First-principles data

At the PET-OMat-S (machine-learned potential) level, USn (P4/mmm) (remark: doubtful: it relaxed to a cell whose proportions differ from the given one's by over 8%; without LO-TO splitting) shows a highest Γ-point phonon frequency of 154 cm⁻¹. At the DFT (r2SCAN) level, Co$_2$Mn$_4$NiPd (No. 38) shows a mean atomic volume of 13 Å³/atom. According to PET-OMat-S (machine-learned potential), MgCd3S2TeSe (Pm) has a mean atomic volume of 29 Å³/atom. At the MACE-MPA-0 (machine-learned potential) level, Ba4RuAu (C2/m) (remark: without LO-TO splitting) shows a highest Γ-point phonon frequency of 94 cm⁻¹. At the TPSS level, Cr$_2$Ta$_5$ (No. 166) shows a mean density of states in a window of roughly ±0.2 eV centred on E$_F$ of 1.063 states/eV per atom. At the hybrid DFT (HSE06) level, Ce$_2$Pb$_3$Pt$_4$Zn (No. 115) shows a calculated band gap of 0.0 eV. At the DFT (r2SCAN) level, Ag$_5$Sn$_2$ (No. 2) (under biaxial strain of +1.6% in the (010) plane) shows a longest Ag–neighbour distance in the first coordination sphere of 3.227 Å and an out-of-plane strain normal to (010) of -1.888 %. At the DFT (PBEsol) level, sodium tetraselenophosphate (No. 31) shows a mean atomic volume of 30 Å³/atom. At the DFT (r2SCAN) level, CoCu$_2$GaSc$_4$ (No. 166) (under biaxial strain of +1.2% in the (10$\bar{1}$0) plane) shows a mean atomic volume of 17 Å³/atom. At the r2SCAN+rVV10 level, Ge$_2$I$_6$Sr (No. 12) (under biaxial strain of +2% in the (001) plane) shows a longest I–neighbour distance in the first coordination sphere of 3.285 Å and an out-of-plane strain normal to (001) of -1.834 %. At the vdW-DF2 level, MoTaW$_2$ (No. 225) shows a lowest Γ-point phonon frequency excluding acoustic modes (imaginary reported as negative) of 155.5 cm⁻¹. At the hybrid DFT (HSE06) level, C14H18Br2At2N2 (P-1) (at 1.5 GPa) (remark: doubtful) shows an effective mass of electrons of 4.51 m_0. At the DFT (r2SCAN) level, Bi$_2$Cd$_2$O$_7$ (No. 12) shows a ⟨d$_{NN}$⟩ (Cd site, 6-fold coordination) of 2.321 Å. According to DFT (r2SCAN), palmierite-type barium orthovanadate (-0.5% uniaxial deformation along [1$\bar{1}$00]) has a median optical transition energy E$_{med}$ of 7.991 eV, a strain energy per atom of 0.159 meV/atom and an axial stress under uniaxial loading (tensile positive) of -0.417 GPa. According to PET-OMAD-S (machine-learned potential), Al$_4$La$_2$Li$_3$Mg (No. 115) has an elastic stiffness c11 of 49.20 GPa, an elastic stiffness c12 of 51.65 GPa, an elastic stiffness c13 of 28.62 GPa, an elastic stiffness c33 of 70.32 GPa and an elastic stiffness c44 of 31.22 GPa. At the DFT (PBEsol) level, AuCdSn (No. 216) shows a mean density of states in a window of roughly ±0.2 eV centred on E$_F$ of 0.309 states/eV per atom and a ⟨v$_F$⟩ of 11.05 10⁵ m/s.